Computed values

compound & system & theory & remark & result \\
\hline
amorphous InGaZnO4 with a surface OH density of 6.9 nm⁻² & surface O atom (bonded to Zn and Ga, and to C of the adsorbate; 0.4 Å below the adsorbate-free surface's top heavy atom) beside intact adsorbed hexafluoroacetylacetone (enol), adsorption density 0.86 nm⁻² & r²SCAN on r²SCAN+rVV10 geometries & one small patch, and a learned potential made the glass; the surface is metastable, as it has a lower form; at best metastable, as a reacted form is lower; a bond of the surface opens & ground-state QTAIM charge of O -1.21 e; QTAIM charge of O in the presence of the core hole, including the hole's charge -0.73 e \\
α-cristobalite SiO2(101) slab terminated by 2.4 Me3SiO and 2.4 OH groups per nm² of surface & surface O atom (bonded to Si, and to O of the adsorbate; 5.5 Å below the adsorbate-free surface's top heavy atom) beside adsorbed atomic O, adsorption density 0.61 nm⁻² & r²SCAN on r²SCAN+rVV10 geometries & one of several forms of this termination; at best metastable, as a reacted form is lower; a bond of the surface opens & ground-state QTAIM charge of O -0.83 e \\
bixbyite indium sesquioxide & Si_{In}–Mg_{In}, net charge 0, at the In lattice position having 6 O atoms 2.13 to 2.23 Å away & r²SCAN & - & Bader atomic charge at a single O site (distance to defect centre: 1.1 Å) -1.52 e; Bader atomic charge at a single O site (distance to defect centre: 2.4 Å) -1.35 e; Bader atomic charge at a single O site (distance to defect centre: 2.5 Å) -1.49 e; Bader atomic charge at a single O site (distance to defect centre: 2.6 Å) -1.48 e; mean Bader charge on 2 O atoms at 2.7 Å from the defect centre -1.33 e; Bader atomic charge at a single O site (distance to defect centre: 3.2 Å) -1.27 e \\
TS for inward diffusion of O at Si-terminated IrSi(011) & axes b < a < c, the most weakly bound atom of an adsorbed layer of 5.1 O atoms/nm² (4 per cell), with the others left on the surface, between its most stable site on the surface and that up to 2.15 Å deep & rev-vdW-DF2 & the layer reconstructs the surface, and other reconstructions may be lower; a whole plane shifted sideways, so it may depend on the slab's size; the saddle leads to a state with another adatom moved & net charge on oxygen (Bader partitioning) -1.21 e \\
bare Ru(0001) & O atom (in Cl3MoO; bonded to Mo, and to Ru of the surface) of the adsorbed product of the step MoOCl4 → MoOCl3* + Cl*, coverage 0.99 per nm² & r²SCAN on r²SCAN+rVV10 geometries & the product may have lower forms & ground-state QTAIM charge of O -0.85 e; QTAIM charge of O in the presence of the core hole, including the hole's charge -0.64 e; core-hole-induced increase in the adsorbate's Bader electron count (overestimates CT) 0.93 \\
β-gallia & N_{O}–N_{O}, net charge +2, at the O lattice position having 3 Ga atoms 1.84 to 1.94 Å away & r²SCAN & - & mean Bader charge on 2 O atoms at 3.6 Å from the defect centre -1.30 e \\
bare Si(100), with buckled dimers (p(2×2)) & O atom (bonded to C; 4.3 Å above the adsorbate-free surface's top heavy atom; one of 3 alike) of intact adsorbed W(CO)6, coverage 0.85 per nm² & r²SCAN on r²SCAN+rVV10 geometries & at best metastable, as a reacted form is lower & ground-state QTAIM charge of O -1.13 e; difference between the highest and lowest initial-state O 1s shifts of like atoms 0.15 eV \\
amorphous HfO2 with 6.7 OH per nm² & surface O atom (bonded to H and Hf, and to Ga of the adsorbate; donating an H bond to O; 1.3 Å below the adsorbate-free surface's top heavy atom) beside intact adsorbed GaEt3, coverage 0.84 per nm² & r²SCAN on r²SCAN+rVV10 geometries & one small patch, and a learned potential made the glass & ground-state QTAIM charge of O -1.33 e; QTAIM charge of O in the presence of the core hole, including the hole's charge -1.03 e \\